InGaZnO4 (amorphous, low density, 5.53 g/cm³), Zn atom (bonded to 4 O; 2.59 Å from the defect) at interstitial H (charge +1; as a hydroxyl; nearest metals In at 2.5 Å, Zn at 2.6 Å, Zn at 2.8 Å, Ga at 2.9 Å and Zn at 3.2 Å) by DFT-r2SCAN (remark: such values missed their lab check; a learned potential made the glass) → quadrupole coupling C_Q of ⁶⁷Zn 25.6 MHz, field-gradient asymmetry η 0.80